Calculated properties

Calculations on one He atom captured by the N monovacancy in MoN (space group Pnma) with PBEsol on rescaled r²SCAN geometries (remark: not checked against measurements) yield a base-10 logarithm of the number of vacancies per host atom needed to bind half of the helium atoms at 100 °C of -19.0, a base-10 logarithm of the number of vacancies per host atom needed to bind half of the helium atoms at 400 °C of -11.0 and a base-10 logarithm of the number of vacancies per host atom needed to bind half of the helium atoms at 800 °C of -7.3.